According to r2SCAN, rhombohedral Ba2ThTiO6 (R-3) has a theoretical density of 7.00 g/cc, a signed distance to the hull of all other phases (positive above) of 74 meV atom⁻¹ and a cohesive energy of 6.66 eV per atom.
Experiment gives PbF2 (Fm-3m) a density of 7.763 g/cm³ (fluorite, single crystal, 291 K). Experiment gives PbF2 (phase not stated) a cohesive energy of 244.2 kcal/mol. According to r2SCAN, cubic PbF2 (plumbous fluoride) (Fm-3m) has a theoretical density of 7.85 g/cc and a cohesive energy of 4.08 eV per atom.
According to r2SCAN, orthorhombic AcIrB (Cmce) has a theoretical density of 11.62 g/cc, a signed distance to the hull of all other phases (positive above) of 39 meV atom⁻¹, a cohesive energy of 6.30 eV per atom and a DOS at EF of 0.32 per eV per atom.
According to r2SCAN+rVV10, K2HgF2 (I4/mmm) has a theoretical density of 4.66 g/cc, a signed distance to the hull of all other phases (positive above) of 123 meV atom⁻¹ and a cohesive energy of 3.12 eV per atom.
According to r2SCAN, cubic Ni3ZnC (Pm-3m) has a theoretical density of 8.10 g/cc, a signed distance to the hull of all other phases (positive above) of 108 meV atom⁻¹, a cohesive energy of 4.66 eV per atom and a DOS at EF of 0.89 per eV per atom.
According to r2SCAN, triclinic LaAgNb4O12 (P1) has a theoretical density of 5.53 g/cc, a signed distance to the hull of all other phases (positive above) of 23 meV atom⁻¹ and a cohesive energy of 6.53 eV per atom.
Measurements on ZnGa2O4 (Fd-3m) find a density of 6.17 g/cm³ (spinel, single crystal). According to r2SCAN+rVV10, zinc gallium oxide spinel has a theoretical density of 6.23 g/cc, a signed distance to the hull of all other phases (positive above) of -60 meV atom⁻¹ and a cohesive energy of 4.80 eV per atom.
At the r2SCAN level, orthorhombic Hf3Pd4Bi4 (Amm2) shows a theoretical density of 11.27 g/cc, a signed distance to the hull of all other phases (positive above) of -6 meV atom⁻¹ and a cohesive energy of 4.56 eV per atom.
According to r2SCAN, trigonal K3Y(BO3)2 (P-3m1) has a theoretical density of 2.99 g/cc, a signed distance to the hull of all other phases (positive above) of 6 meV atom⁻¹ and a cohesive energy of 5.70 eV per atom.
At the r2SCAN level, hexagonal PbBrF (lead bromide fluoride) (P-6m2) shows a theoretical density of 7.28 g/cc, a signed distance to the hull of all other phases (positive above) of 71 meV atom⁻¹ and a cohesive energy of 3.46 eV per atom.
At the r2SCAN level, trigonal CaBe2P2 (P-3m1) shows a theoretical density of 2.49 g/cc, a signed distance to the hull of all other phases (positive above) of -120 meV atom⁻¹ and a cohesive energy of 4.15 eV per atom.
According to r2SCAN, hexagonal Ti2AsN (P6_3/mmc) has a theoretical density of 5.98 g/cc, a cohesive energy of 5.69 eV per atom and a DOS at EF of 0.306 per eV per atom.
At the r2SCAN level, orthorhombic La3BS6 (Cmc2_1) shows a theoretical density of 4.15 g/cc, a signed distance to the hull of all other phases (positive above) of 78 meV atom⁻¹ and a cohesive energy of 5.53 eV per atom.
At the r2SCAN level, tetragonal Ba2CaF6 (I4/mmm) shows a theoretical density of 4.50 g/cc, a signed distance to the hull of all other phases (positive above) of 56 meV atom⁻¹ and a cohesive energy of 5.42 eV per atom.
According to r2SCAN, trigonal LaAlTeO6 (P312) has a theoretical density of 5.54 g/cc, a signed distance to the hull of all other phases (positive above) of -26 meV atom⁻¹ and a cohesive energy of 5.57 eV per atom.
At the r2SCAN+U level, trigonal Na5Cr(PO4)2F2 (P-3) shows a theoretical density of 3.07 g/cc and a signed distance to the hull of all other phases (positive above) of -11 meV atom⁻¹.
According to r2SCAN, tetragonal Be3WN4 (I-42m) has a theoretical density of 6.21 g/cc, a signed distance to the hull of all other phases (positive above) of 16 meV atom⁻¹ and a cohesive energy of 5.77 eV per atom.
In experiments on ThGeS (tetragonal, P4/nmm), the density is 8.4 g/cm³ (powder, X-ray density). At the r2SCAN level, ThGeS (I4/mmm) shows a theoretical density of 8.28 g/cc, a signed distance to the hull of all other phases (positive above) of -93 meV atom⁻¹, a cohesive energy of 5.84 eV per atom and a DOS at EF of 0.21 per eV per atom.
In the lab, FeS2 (Pnnm) shows a density of 4.9 g/cm³ (marcasite, mineral specific gravity) and a cohesive energy of 3.92 eV per atom (marcasite). At the r2SCAN+rVV10 level, marcasite ferrous disulfide (Pnnm) shows a theoretical density of 4.97 g/cc, a signed distance to the hull of all other phases (positive above) of -141 meV atom⁻¹ and a cohesive energy of 4.26 eV per atom.
When Rb2O (Fm-3m) is measured, the density is 4 g/cm³ and the cohesive energy is 2.56 eV per atom (atomization enthalpy at 298 K, from measured heats, thermochemical cycle). According to r2SCAN, antifluorite Rb2O (Fm-3m) has a theoretical density of 4.04 g/cc, a signed distance to the hull of all other phases (positive above) of -129 meV atom⁻¹ and a cohesive energy of 2.50 eV per atom.
According to optB86b-vdW, monoclinic MoO2Br2 (molybdenum dioxydibromide) (Cc) has a theoretical density of 4.24 g/cc and a signed distance to the hull of all other phases (positive above) of -30 meV atom⁻¹.
At the r2SCAN level, tetragonal RaCd2As2 (I4/mmm) shows a theoretical density of 7.23 g/cc, a signed distance to the hull of all other phases (positive above) of 24 meV atom⁻¹ and a cohesive energy of 2.58 eV per atom.
As measured, PdCl2 (phase not stated) has a density of 4.08 g/cm³ (291 K). At the rev-vdW-DF2 level, gamma-palladous chloride (P2_1/c) shows a theoretical density of 4.43 g/cc.
According to r2SCAN+rVV10, tetragonal RbBF4 (rubidium fluoroborate) (I4_1/amd) has a theoretical density of 3.33 g/cc, a signed distance to the hull of all other phases (positive above) of -302 meV atom⁻¹ and a cohesive energy of 5.06 eV per atom.